[GGA-PBEsol] Ni8P (110) (space group I4/mmm, No. 139), thickness t = 10.3 Å: average nearest-neighbor distance = 2.362 Å, slab thickness between the outermost nuclei = 8.393 Å, separation of the closest pair of atoms = 2.314 Å
[optB88-vdW] TaZrSi (100) (space group P4/nmm, No. 129), thickness t = 7.6 Å (remark: doubtful: it includes the strain energy of another functional's geometry): surface energy = 2.54 J/m²
[GGA-PBEsol] Ag3KTe2 (100) (space group C2/m, No. 12), thickness t = 15.7 Å: electron affinity χ = 3.72 eV
[WC] Al2PAs (space group I-42d): mean atomic volume = 22.0 Å3/atom
[SevenNet-l3i5 (machine-learned potential)] aluminium diboride (space group P6/mmm, No. 191): mean atomic volume = 8.6 Å3/atom
[r²SCAN+rVV10] SnPdAuAg (space group F-43m, No. 216): density of states N(E) averaged over approximately E_F ± 0.2 eV = 0.326 states/eV per atom, mean Fermi velocity ⟨v_F⟩ = 10.29 10⁵ m/s
[HSEsol] lanthanum vanadium trioxide, (100) thin film, ~8 Å thick, outermost O replaced by S: net spin moment = 0.40 μ_B/atom
[SevenNet-l3i5 (machine-learned potential)] TlMnCl3 (space group Pnma), (001) surface, 7.2 Å film: surface energy = 0.10 J/m²
[HSE] Au5Ta (100) (space group C2/m, No. 12), thickness t = 17.9 Å (remark: doubtful: it includes the strain energy of another functional's geometry): surface energy = 0.91 J/m²
[GGA-PBEsol] BiPdS (space group P213, No. 198), bromine dopant on a sulfur site (Br_S), 1 out of 8: density of states N(E) averaged over approximately E_F ± 0.4 eV = 0.359 states/eV per atom
[r²SCAN+rVV10] Si2SeS (space group P1): orientationally averaged effective hole mass (harmonic average) = 0.621 mₑ, energy of mixing ΔE_mix (reference states: SiSe and SiS, both in space group Cmc21) = 1.210 meV atom⁻¹
[HISS] In8Au (100) (space group I4/mmm, No. 139), thickness t = 14.7 Å: density of states N(E) averaged over approximately E_F ± 0.2 eV = 0.360 states/eV per atom
[HSE] Cu2MgBa (11-20) (space group R-3m, No. 166), thickness t = 6.8 Å (remark: doubtful: it includes the strain energy of another functional's geometry): surface energy = 0.65 J/m²
[SevenNet-0 (machine-learned potential)] SrCuO4 (space group P-1): heat of formation = -1.16 eV per atom
[PBEsol+SOC] CrAuTe2 (space group R-3m, No. 166): net spin moment = 0.76 μ_B/atom
[DFT-LDA] copper(II) aluminate (space group I41/amd, No. 141): density of states N(E) averaged over approximately E_F ± 0.4 eV = 0.719 states/eV per atom, maximum atom-resolved spin moment = 0.000 Bohr magnetons
[r²SCAN+rVV10] PbTl2NiO6 (space group C2, No. 5), neutral vacancy on the oxygen sublattice (V_O) (site 2 of 3), 30 atoms per supercell, pure elements as reference (remark: doubtful: it includes the strain energy of another functional's geometry): defect formation energy = 1.71 eV
[r²SCAN+SOC] ZnHgSe2 (110) (space group I-42d, No. 122), thickness t = 6.3 Å (remark: doubtful: it includes the strain energy of another functional's geometry): surface energy = 0.32 J/m²
[r²SCAN+rVV10] NiTi5Zr2Si8 (space group Pm, No. 6), neutral vacancy on the zirconium sublattice (V_Zr) (5-fold site), 32 atoms per supercell, pure elements as reference (remark: doubtful: it includes the strain energy of another functional's geometry): defect formation energy = 3.68 eV
[BEEF-vdW] Ga2Pd2LaBa (11-20) (space group P-3m1, No. 164), thickness t = 4.5 Å (remark: doubtful: it includes the strain energy of another functional's geometry): surface energy = 0.78 J/m²
[r²SCAN] AlGa8Sc2 (space group P4/mmm, No. 123), neutral aluminum-on-gallium antisite (Al_Ga) (site 3 of 3), calculated in a cell of 44 atoms: avg. 1NN radial relaxation around the defect (+ outward, − inward) = 0.002 Å, largest displacement magnitude among host-lattice atoms = 0.149 Å
[MACE-MPA-0 (machine-learned potential)] NiPd6Co2 (100) (space group Fmmm, No. 69), thickness t = 7.6 Å: surface energy = 1.74 J/m²
[HSE] Zn2AuLa (001) (space group Cmcm, No. 63), thickness t = 10.1 Å: work function = 3.82 eV
[r²SCAN-L] Al2CuNi2Pt (space group P4mm, No. 99) (remark: doubtful: it includes the strain energy of another functional's geometry): heat of formation = -0.44 eV per atom